DFT results

[r²SCAN+rVV10] TiN(111), with a full layer of O in the places of the next N, and H on one O in three, Al atom (in C5H14AlO; bonded to O and 2 C, and to O of the surface) of reacted AlMe2(OiPr) (turned into C5H14AlO (with H from the slab, on O)), coverage 1.08 per nm² (remark: an idealized termination; other products may be lower): length of the Al–O bond = 1.85 Å, length of the Al–C bond = 1.97 Å, adsorbate–substrate bond distance d(Al–O) = 1.82 Å, height relative to the topmost heavy atom of the surface before adsorption = 1.9 Å